Computed values

InAlSe3, 2D slab | hybrid DFT (HSE06) | theoretical widest gap near the Fermi level 1.855 eV | theoretical gap between filled and empty levels 1.855 eV
Zr2AuZn (#123) | DFT (PBEsol) | volume 18.4 Å³/atom
Tl2SeBr6 (I4/m), neutral Se-on-Br antisite (site 1 of 2), 36-atom cell | r2SCAN+rVV10 | net spin moment of the cell 1 μB | largest spin moment on one atom 0.442 μB
Tl2GeF6 (110) (#225), 12.0 Å film | DFT (r2SCAN) | theoretical band gap 5.31 eV
Ta2NiRh3 (#5) | MACE-MPA-0 (machine-learned potential) | highest zone-centre vibration of the computed cell 187.8 cm⁻¹
IrSbP (P21/c), (010) surface, 12.3 Å film | DFT-LDA | ionization energy 5.12 eV
Zr3AgZn2 (#123), neutral vacant zinc site, 24-atom cell, from the pure elements | BEEF-vdW (remark: doubtful: it includes the strain energy of another functional's geometry) | defect formation energy 1.68 eV
Sc3Ru2Co (010) (#65), 19.9 Å film | DFT-LDA | theoretical band gap 0.00 eV